Simulation summary

We ran RPBE ΔSCF on r²SCAN+rVV10 geometries on a W atom (in Cl3W; bonded to 3 Cl, and to 2 Si and 2 Ti of the surface) of reacted WCl6 (split into Cl3W (on Si and Ti) and 3 × Cl (on Ti)) on clean C54 TiSi2(001) surface (adsorbed at an areal density of 0.64/nm²) (remark: not checked against measurements; the thin slab distorts; the surface is metastable, as it has a lower form; other products may be lower; less sure for a transition metal in a compound) and found that its XPS chemical shift of W 4f7/2 vs. W bonded to 6 Cl in WCl6(g) (adsorbate-free surface work function added) is -7.59 eV.

We ran PBEsol ΔSCF on r²SCAN+rVV10 geometries on a W atom (in a molecule with no bond to the surface; bonded to 4 N) of intact adsorbed W(NtBu)2(NMe2)2 on (0001) surface of β-Si3N4 with NH2 and NH coverages of 6.0 and 6.0 nm⁻² (adsorbed at an areal density of 0.67/nm²) (remark: not checked against measurements; less sure for a transition metal in a compound) and found that its core-level W 4f7/2 binding-energy shift (relative to W bonded to 4 N in gaseous W(NtBu)2(NMe2)2) is -0.67 eV.